DFT results

wurtzite ZnO, Ce substitutional on Zn, charge +2 by DFT (PBEsol) -> distance from Ce to O (the 3 nearest O) 2.12 Å, stretching force constant between Ce and O (the 3 nearest O) 10.3 eV/Å², distance from Ce to O (the 4th nearest O) 2.18 Å, stretching force constant between Ce and O (the 4th nearest O) 7.6 eV/Å²